At the r2SCAN+DMFT at 600 K with a fixed double counting, paramagnetic level, CoCrSmSi₂ [P4/nmm] (double counting: fixed, bands: r2scan, kelvin: 600) (remark: 4f levels left out; 4f moments left out) shows a DMFT gap in the paramagnetic phase of 0.0 eV and a DMFT persistent local moment of 1.15 μ_B.
At the HSE06 level, RuPS₃ [C2/m] shows a calculated band-gap energy of 1.4 eV.